crystal, symmetry, functional, volume [Å³/atom]
yttrium gold copper germanide Y2AuCuGe2, #156, PET-OMAD-S (machine-learned potential), 19.3